First-principles data

amorphous GeS2, one HCl molecule, at one cell's bottleneck, centred 2.37 Å from the nearest atom of the undisturbed glass, closest contact H to S 2.01 Å by rev-vdW-DF2 on r²SCAN+rVV10 geometries (remark: not checked against measurements; a learned potential made the glass; for the intact gas, which may also react with the glass) -> barrier to permeation (highest point of the easiest path through the glass, relative to the free gas) 0.36 eV, barrier to diffusion (highest point of the easiest path through the glass, relative to the lowest site) 0.69 eV